According to r²SCAN, MnP-type ZrTe (2 GPa) has an electronic DOS in a window of about ±0.2 eV centered on the Fermi energy of 0.381 states/eV per atom.
At the LDA+SOC level, HgKH3 (Pm-3m) (remark: doubtful: it includes the strain energy of another functional's geometry) shows a formation energy of -0.13 eV per atom.